Simulation summary

crystal, space group, theory, isotropic shear modulus μ (Hill approximation) [GPa], polycrystalline Young's modulus (Hill) [GPa], VRH Poisson's ratio, longitudinal wave speed c_L in a polycrystal [km s⁻¹], transverse elastic wave velocity in the polycrystal [km s⁻¹], Debye temperature derived from elastic moduli [K]
Cs2Y2S3O, "Pm, #6", MACE-MPA-0 (machine-learned potential), 22.01, 55.25, 0.255, 3.980, 2.282, 250.7